Simulation summary

## amorphous HfO2 film surface with an areal OH density of 6.7/nm², reaction Hf(NO3)4 → Hf(NO3)3* + NO3* at a full inhibitor layer of butanethiol (bound by BuSH + OH* → C4H9S* + H2O; 3.3 per nm²), less one molecule per cell,, in-plane cell area 1.19 nm²
HSE06-D3(BJ)//r²SCAN+rVV10 results
remark: not checked against measurements; in the adsorbed product the ligand only bridges to the surface; one patch of a glass that a learned potential made
adsorbed-product state energy with respect to the isolated reactants: -1.23 eV